Computed values

vdW-DF-cx gives Bi2SeS3 (space group #36) an interlayer sliding barrier of 3.46 meV Å⁻².
r2SCAN+rVV10 predicts that PtSn2Se2 (space group #29) has an interlayer sliding barrier of 3.76 meV Å⁻² and a sliding barrier ΔE_slide (larger value if there are two inequivalent gaps) of 3.76 meV Å⁻².
rev-vdW-DF2 gives Bi2Te2S (space group #165) an interlayer sliding barrier of 0.55 meV Å⁻² and a sliding barrier ΔE_slide (larger value if there are two inequivalent gaps) of 0.55 meV Å⁻².
r2SCAN+D4 predicts that AsPSe3 (space group #14) has an interlayer sliding barrier of 3.88 meV Å⁻² and a sliding barrier ΔE_slide (larger value if there are two inequivalent gaps) of 3.88 meV Å⁻².
r2SCAN+rVV10 predicts that AsPS3 (space group #14) has an interlayer sliding barrier of 4.53 meV Å⁻² and a sliding barrier ΔE_slide (larger value if there are two inequivalent gaps) of 4.53 meV Å⁻².
r2SCAN+U+rVV10 gives Ca2CuO2Br2 (space group #128) an interlayer sliding barrier of 0.43 meV Å⁻² and a sliding barrier ΔE_slide (larger value if there are two inequivalent gaps) of 0.43 meV Å⁻².
r2SCAN+rVV10 predicts that 3R-NbS2 (space group R3m) has an interlayer sliding barrier of 1.55 meV Å⁻² and a sliding barrier ΔE_slide (larger value if there are two inequivalent gaps) of 1.55 meV Å⁻².
r2SCAN+D4 gives YCl2 (space group #194) an interlayer sliding barrier of 0.76 meV Å⁻² and a sliding barrier ΔE_slide (larger value if there are two inequivalent gaps) of 0.76 meV Å⁻².